First-principles data

Within RPBE, grain-boundary diffusion of Co along the Σ11 (332)[1$\bar{1}$0] symmetric tilt boundary of fcc Cu (remark: the same calculation in r2SCAN missed its lab check) is found to have a segregation energy from its most stable site in bulk Cu (negative if bound) of 0.00 eV.